Computed values

Crystal  Theory  Remark  Base-10 logarithm of the forward reaction rate constant in s⁻¹ at 200 °C  Base-10 logarithm of the forward reaction rate constant in s⁻¹ at 300 °C  Base-10 logarithm of the forward reaction rate constant in s⁻¹ at 400 °C  log10 of the reverse rate constant in s⁻¹ at 300 °C, per site at unit coverages
surface reaction PO(ads) → O(ads) + P(ads) on Ir(211)  harmonic transition-state theory on r²SCAN+rVV10//rev-vdW-DF2  the same calculation in rev-vdW-DF2 missed its lab check on barriers  3.0  4.6  5.8  1.3